At the HSE06 level, La2WO6 (P212121) shows a computed least direct gap of 4.71 eV, a computed band gap with spin-orbit coupling of 4.66 eV and a computed least direct gap with spin-orbit coupling of 4.66 eV.

According to HSE06, Bi4Mg(P2O7)4 (P1) has a computed least direct gap of 1.24 eV, a computed band gap with spin-orbit coupling of 1.20 eV and a computed least direct gap with spin-orbit coupling of 1.26 eV.

According to HSE06, Hg3OCl2 (P-1) has a computed least direct gap of 3.07 eV, a computed band gap with spin-orbit coupling of 3.00 eV and a computed least direct gap with spin-orbit coupling of 3.10 eV.

According to r2SCAN+rVV10, Al(OH)2I·2H2O (C2/c) has a computed least direct gap of 4.86 eV and a computed band gap with spin-orbit coupling of 4.62 eV.